First-principles data

Formula, Symmetry, System, Functional, Result
Ta2Au, Fmmm, "Zr dopant on a Ta site, x_Zr = 12.5%", optB88-vdW, D(E) averaged from about 0.4 eV below to about 0.4 eV above E_F 0.743 states/eV per atom
Ta2W3S9Se, R3m, "neutral W vacancy defect (site 2 of 3), 45-atom host supercell", r2SCAN+rVV10, D(E) averaged from about 0.4 eV below to about 0.4 eV above E_F 0.286 states/eV per atom
TiMo3Se7Te, P1, -, rVV10, D(E) averaged from about 0.4 eV below to about 0.4 eV above E_F 0.440 states/eV per atom
HfNi2Si2, I4/mmm, "Ag substituting for Ni, 1 in 10", r2SCAN, D(E) averaged from about 0.4 eV below to about 0.4 eV above E_F 0.482 states/eV per atom
MoVS3Te, P-6m2, "neutral S vacancy defect (site 3 of 3), 36-atom host supercell", LDA, D(E) averaged from about 0.4 eV below to about 0.4 eV above E_F 0.474 states/eV per atom; near-E_F spin polarization 2.04 %; net spin magnetisation per cell 2.662 Bohr magnetons; maximum atom-resolved spin moment 0.512 Bohr magnetons
TaCu2Zn3, P4/mmm, "neutral Cu on the Ta site, 24-atom host supercell", LDA, D(E) averaged from about 0.4 eV below to about 0.4 eV above E_F 0.368 states/eV per atom
HfNi7As2, I4/mmm, -, HSE06, D(E) averaged from about 0.4 eV below to about 0.4 eV above E_F 0.333 states/eV per atom
Pt5SnP, P4/mmm, "neutral Sn vacancy defect, 28-atom host supercell", PBEsol, D(E) averaged from about 0.4 eV below to about 0.4 eV above E_F 0.276 states/eV per atom
Sr6Ga5N, R-3c, "neutral Sr vacancy defect, 24-atom host supercell", HISS, D(E) averaged from about 0.4 eV below to about 0.4 eV above E_F 0.316 states/eV per atom
Hf2Zr2MoC5, R3m, "neutral Zr vacancy defect (site 2 of 2), 30-atom host supercell", r2SCAN, D(E) averaged from about 0.4 eV below to about 0.4 eV above E_F 0.386 states/eV per atom
Cu7In, Fm-3m, "Mn dopant on a Cu site (next to 10 Cu and 2 In), 1-in-28 replacement", PBEsol, D(E) averaged from about 0.4 eV below to about 0.4 eV above E_F 0.316 states/eV per atom; near-E_F spin polarization -10.23 %; net spin magnetisation per cell 3.672 Bohr magnetons; maximum atom-resolved spin moment 3.467 Bohr magnetons
Sc4Ru2NiGa, R-3m, "Pb dopant on a Ga site, 1-in-4 replacement", r2SCAN+SOC, D(E) averaged from about 0.4 eV below to about 0.4 eV above E_F 0.509 states/eV per atom
YAu2Si2, I4/mmm, "Sb substituting for Si, 1 in 10", r2SCAN, D(E) averaged from about 0.4 eV below to about 0.4 eV above E_F 0.215 states/eV per atom
alpha-NbPd3, -, "Hf dopant on a Nb site, 1-in-9 replacement", HSE12s, D(E) averaged from about 0.4 eV below to about 0.4 eV above E_F 0.346 states/eV per atom
ordered TiMoS3.5Te0.5, P3m1, "neutral Mo on the Ti site (6-fold site), 36-atom host supercell", HSE06+D3(BJ), D(E) averaged from about 0.4 eV below to about 0.4 eV above E_F 0.220 states/eV per atom; near-E_F spin polarization 44.08 %; maximum atom-resolved spin moment 0.533 Bohr magnetons
Mg3Pt12Ag, P4/mmm, -, optB88-vdW, D(E) averaged from about 0.4 eV below to about 0.4 eV above E_F 0.773 states/eV per atom